formula	symmetry	case	functional	remark	result
amorphous Al2O3 on amorphous InGaZn4O7	-	O atom (bonded to 1 H at 0.96 Å and 2 Al at 1.79 to 1.81 Å; bonded to the added H; 4.3 Å into the amorphous Al2O3 from the interface) at an O vacancy with added 2 H (charge +2; 1.4 Å into the amorphous Al2O3 from the interface) in a stack	r2SCAN ΔSCF on HSE06 geometries	atoms' shifts narrowly missed their lab check; one small model of the interface; includes a wider rearrangement of the stack	core-level O 1s binding-energy shift (relative to the same atom without the defect) 2.76 eV
initially clean Ge(100)-p(2×2) with buckled dimers after adsorption of 4.7 HBr molecules per nm²	-	removal of one surface atom as GeBr2(g), A = 1.28 nm² per surface cell	rev-vdW-DF2//r2SCAN+rVV10	not checked against measurements; a rebuilt layer, which a real surface needn't reach; an upper bound	removal energy (at the easiest site found, with any ligands taken from the surface) 1.86 eV
clean TiN(100)	-	C atom (bonded to 3 H and Si; one of 3 alike) of intact adsorbed SiMe3(OMe), coverage = 0.86/nm2	r2SCAN ΔSCF on r2SCAN+rVV10 geometries	not checked against measurements; the hole is probably overscreened in this small cell	core-level C 1s binding-energy shift (relative to C bonded to 3 H and Si in gaseous SiMe3(OMe), after adding the adsorbate-free surface's work function) -1.37 eV; final-state (screening) part of the C 1s shift (relative to C bonded to 3 H and Si in gaseous SiMe3(OMe), after adding the adsorbate-free surface's work function) -2.13 eV
α-quartz silica	P3<sub>2</sub>21, #154	Al<sub>Si</sub>-F<sub>i</sub> complex, charge -1, spin 1/2, about C1 symmetry, nucleus: Al with 4 O at 1.70 to 1.83 Å, part of the defect, 1.83 Å from the atom with the most spin	PBEsol on HSE06 geometries	the isotropic part lacks core polarization	isotropic ²⁷Al hyperfine coupling a -6.60 MHz; axial ²⁷Al hyperfine coupling b (A∥ = a + 2b) 1.79 MHz